Calculated properties

Calculations on Ag2HgSnTe2Se2 (C2) with r2SCAN+rVV10 yield an elastic modulus c44 of 17.5 GPa, an elastic modulus c55 of 11.1 GPa, an elastic modulus c66 of 18.4 GPa, an elastic modulus c15 of -3.9 GPa, an elastic modulus c25 of 1.1 GPa and an elastic modulus c35 of 6.8 GPa. Calculations on Ti6PtBi (Pm-3) with r2SCAN meta-GGA yield an elastic modulus c11 of 247 GPa, an elastic modulus c12 of 79.6 GPa and an elastic modulus c44 of 63.9 GPa. Calculations on Ca2AgScSe4 (calcium silver scandium selenide) (P2/m, no. 10) with r2SCAN meta-GGA yield an elastic modulus c44 of 28.3 GPa, an elastic modulus c55 of 29.3 GPa, an elastic modulus c66 of 35.1 GPa, an elastic modulus c15 of -7.0 GPa, an elastic modulus c25 of 4.3 GPa and an elastic modulus c35 of 0.7 GPa. With r2SCAN meta-GGA, we obtain for TiNb4C4 (titanium niobium carbide) (I4/m, no. 87) an elastic modulus c11 of 427 GPa, an elastic modulus c12 of 117 GPa, an elastic modulus c13 of 124 GPa, an elastic modulus c33 of 519 GPa, an elastic modulus c44 of 132 GPa and an elastic modulus c66 of 170 GPa. Calculations on KSnSb (potassium tin antimonide) (P63mc, no. 186) with r2SCAN+rVV10 yield an elastic modulus c11 of 52.6 GPa, an elastic modulus c12 of 17.8 GPa, an elastic modulus c13 of 15.1 GPa, an elastic modulus c33 of 35.4 GPa and an elastic modulus c44 of 16.3 GPa. With r2SCAN meta-GGA, we obtain for La2NiPdSi4 (lanthanum nickel palladium silicide) (Amm2, no. 38) an elastic modulus c44 of 76.9 GPa, an elastic modulus c55 of 80.3 GPa and an elastic modulus c66 of 58.2 GPa. With r2SCAN meta-GGA, we obtain for GaTi4N2S (P-6m2, no. 187) an elastic modulus c11 of 312 GPa, an elastic modulus c12 of 94.3 GPa, an elastic modulus c13 of 111 GPa, an elastic modulus c33 of 329 GPa and an elastic modulus c44 of 138 GPa. With r2SCAN+rVV10, we obtain for La3CTe (P21/m) an elastic modulus c46 of -1.7 GPa. With r2SCAN+rVV10, we obtain for zinc citrate dihydrate (C12H14O16Zn3) (P-1, no. 2) an elastic modulus c24 of 3.3 GPa, an elastic modulus c25 of 6.0 GPa, an elastic modulus c26 of 2.9 GPa, an elastic modulus c34 of 11.7 GPa, an elastic modulus c35 of -29.4 GPa and an elastic modulus c36 of 3.5 GPa. Calculations on LiOsF6 (R-3) with r2SCAN meta-GGA yield an elastic modulus c11 of 36.7 GPa, an elastic modulus c12 of -3.8 GPa, an elastic modulus c13 of 15.1 GPa, an elastic modulus c33 of 58.7 GPa, an elastic modulus c44 of 24.6 GPa and an elastic modulus c14 of -7.6 GPa. Calculations on CuTa2F12 (copper tantalum fluoride) (P-1, no. 2) with r2SCAN+rVV10 yield an elastic modulus c45 of 0.3 GPa, an elastic modulus c46 of 2.8 GPa and an elastic modulus c56 of -4.4 GPa. With r2SCAN meta-GGA, we obtain for the Ru-Ga-Al compound Ru2GaAl (Fm-3m, no. 225) an elastic modulus c11 of 340 GPa, an elastic modulus c12 of 169 GPa and an elastic modulus c44 of 134 GPa.